Calculated properties

When C16H9ClF3N3O2 (Pc, monoclinic) is calculated with r²SCAN+rVV10, the avg. Bader charge (C) is 0.32 e, the avg. Bader charge (H) is 0.14 e, the avg. Bader charge (O) is -0.80 e, the avg. Bader charge (N) is -0.81 e, the avg. Bader charge (Cl) is -0.24 e and the avg. Bader charge (F) is -0.68 e.
When YAu6In2 (C2/m, monoclinic) is calculated with r2SCAN, the avg. Bader charge (Y) is 1.81 e, the avg. Bader charge (Au) is -0.57 e and the avg. Bader charge (In) is 0.79 e.
When Cs5AgBi2 (R-3m, rhombohedral) is calculated with r²SCAN+rVV10, the avg. Bader charge (Cs) is 0.65 e, the avg. Bader charge (Ag) is -0.48 e and the avg. Bader charge (Bi) is -1.39 e.
When NaTl2MoF6 (Fm-3m) is calculated with r²SCAN+U, the avg. Bader charge (Na) is 0.91 e, the avg. Bader charge (Tl) is 0.89 e, the avg. Bader charge (Mo) is 2.14 e and the avg. Bader charge (F) is -0.80 e.
We ran r2SCAN on Sc2VFe5B2 (P4/mbm, tetragonal) and found that its avg. Bader charge (Sc) is 1.50 e, its avg. Bader charge (V) is 0.72 e, its avg. Bader charge (Fe) is -0.37 e and its avg. Bader charge (B) is -0.94 e.
When C18H30CoN8O10 (P-1, triclinic) is calculated with r²SCAN+rVV10, the avg. Bader charge (Co) is 1.43 e, the avg. Bader charge (C) is 0.60 e, the avg. Bader charge (O) is -1.28 e, the avg. Bader charge (N) is -1.08 e and the avg. Bader charge (H) is 0.31 e.
We ran r2SCAN on L12 Pd3Au and found that its avg. Bader charge (Pd) is 0.05 e and its avg. Bader charge (Au) is -0.16 e.
We ran r2SCAN on Sr7Ge3 (P63mc, hexagonal) and found that its avg. Bader charge (Sr) is 1.18 e and its avg. Bader charge (Ge) is -2.54 e.
We ran r²SCAN+rVV10 on HgUI4 (C2/c, monoclinic) and found that its avg. Bader charge (Hg) is 0.01 e, its avg. Bader charge (U) is 1.95 e and its avg. Bader charge (I) is -0.49 e.
We ran r²SCAN+rVV10 on InSbSe (Cm, monoclinic) and found that its avg. Bader charge (In) is 0.87 e, its avg. Bader charge (Sb) is -0.04 e and its avg. Bader charge (Se) is -0.83 e.
When BaSr3Pt8 (R3m) is calculated with r2SCAN, the avg. Bader charge (Ba) is 1.22 e, the avg. Bader charge (Sr) is 1.39 e and the avg. Bader charge (Pt) is -0.67 e.
When NpRh3 (Pm-3m, cubic) is calculated with r2SCAN, the avg. Bader charge (Np) is 1.39 e and the avg. Bader charge (Rh) is -0.46 e.